Calculated properties

Task: estimate the r²SCAN with spin-orbit coupling, by independent particles and with the shift to HSE06's gap, at long wavelengths result for monoclinic Pb4(CO3)Br6·H2O in P2_1/m (gap: HSE06, wavelength: 589, thickness: 500).
Answer: long-wave refractive index by independent particles with spin-orbit coupling 2.31 and long-wave birefringence by independent particles with spin-orbit coupling 0.076

Task: estimate the r²SCAN+rVV10 result for cubic intermetallic Hf2CoIn in Fm-3m.
Answer: magnetic moment 0.00 μB per atom

Q: What does r²SCAN+rVV10 give for interstitial C in TaTe4 in P4/ncc (remark: with the framework broken)?
A: The binding energy of one added C atom is -2.74 eV.

Task: estimate the DFT (r2SCAN) result for the trigonal intermetallic Fe5Sn (11-20) surface in P-3m1.
Answer: work function 4.60 eV

Task: estimate the DFT (PBEsol) result for orthorhombic cobalt copper tin germanide (Co2CuSnGe) in Pmma.
Answer: shear modulus 70 GPa and Young's modulus 185 GPa

Q: What does DFT (r2SCAN) give for spinel In2ZnO4 in Fd-3m (gap: HSE06, wavelength: 589, thickness: 500)?
A: The calculated Kane energy of the transition across the least direct gap is 0.00 eV.

Task: estimate the the study of a defect (r²SCAN, against HSE06's band edges, with one trapped carrier's self-interaction removed) result for Sb on Mo's site in orthorhombic Y2Mo3O12 in Pbcn.
Answer: defect's formation energy in mid-gap, under the growth that favours it 2.59 eV

Q: What does HSEsol give for monoclinic Zn8Ge8Sb15P in C2?
A: The calculated band gap is 0.65 eV.

Task: estimate the rev-vdW-DF2 result for monoclinic zirconium niobium telluride (ZrNb2Te6) in C2/m.
Answer: formation energy -0.57 eV per atom

Q: What does DFT (r2SCAN) give for hexagonal hafnium chromium germanide (HfCrGe) in P-62m?
A: The shear modulus is 94 GPa and the Young's modulus is 229 GPa.

Task: estimate the r²SCAN+rVV10 result for the cubic Sc3AsTe3 (310) surface in I4_132.
Answer: surface energy 0.65 J/m²

Q: What does r²SCANh give for Ca8PbZn7O16 in Cm?
A: The formation energy is -2.31 eV per atom.

Task: estimate the DFT (r2SCAN) result for triclinic palladium vanadium selenide (Pd15VSe32) in P-1.
Answer: bulk modulus 54 GPa

Task: estimate the DFT (r2SCAN) result for rhombohedral intermetallic Sr2RhZn in R3m.
Answer: density 4.38 g/cm³, energy above competing phases -48 meV/atom, cohesive energy 2.99 eV/atom and states at Fermi level 0.80 per eV per atom

Task: estimate the DFT (r2SCAN) result for monoclinic GaCaO2Cl in C2/m.
Answer: electronic permittivity by r2SCAN 3.21

Task: estimate the DFT (r2SCAN) result for hexagonal scandium palladium germanide (ScPdGe) in P-62m.
Answer: shear modulus 61 GPa and Young's modulus 159 GPa

Task: estimate the hybrid DFT (HSE06) result for monoclinic BaZnSe2O6 in P2_1/c.
Answer: calculated least direct gap 5.34 eV and calculated band gap with spin-orbit coupling 5.24 eV
Measurements on BaZnSe2O6 (monoclinic) find an optical gap of 3.8 eV.

Q: What does hybrid DFT (HSE06) give for monoclinic praseodymium aluminum niobium oxide (Pr7AlNb8O32) in C2 (remark: 4f levels left out)?
A: The calculated band gap is 5.21 eV.

Q: What does DFT (r2SCAN) give for Hf2CoSi2 in C2/m?
A: The calculated band gap is 0.00 eV.

Q: What does DFT (r2SCAN) give for trigonal titanium oxide (Ti6O) in P-31m?
A: The bulk modulus is 142 GPa.

Task: estimate the DFT (r2SCAN) result for the neutral manganese vacancy (V_Mn) in monoclinic manganese ruthenium arsenide (MnRuAs2) in P2_1/m.
Answer: change of the net moment by a vacancy 4.15 μB

Task: estimate the r²SCAN+rVV10 result for the B3 MgTe (110) surface.
Answer: semilocal ionisation energy 6.12 eV and semilocal electron affinity 3.02 eV

Task: estimate the DFT (r2SCAN) result for a carbon interstitial (C_i) in rutile SnO2 in P4_2/mnm.
Answer: binding energy of one added C atom -5.67 eV, volume that one added C atom takes up 14.8 Å³ and change of the cell's net moment with one C atom added 0.00 μB

Q: What does RPBE give for the (001) surface of LiCuP in P4/nmm (remark: on (001), nearest to P)?
A: The barrier to splitting gaseous H2 in RPBE is 0.93 eV and the transition-state energy for splitting H2 in RPBE is 0.93 eV.